DFT results

Task: estimate the harmonic transition-state theory on RPBE//rev-vdW-DF2 result for CH3OH* → CH3O* + H* on Cp-precovered Ru(0001) (1.9 Cp/nm²) (1.59 nm² surface supercell).
Answer: log10 kb (s⁻¹ per site, unit coverages) at 300 °C 5.1